Ni2ZnGe [Fm-3m] by r2SCAN => calculated band gap 0.00 eV
Y$_{5}$B [C2/m, no. 12] by r2SCAN => calculated band gap 0.00 eV
Cd3ZnS4 [P3m1] by r2SCAN => atomic volume 23.9 Å³/atom
Sr2PtZn [R3m] by HSE06 => calculated band gap 0.00 eV